AgAl6 [R-3] was studied in EAM (force field), where its volume equals 16.7 Å^3/atom.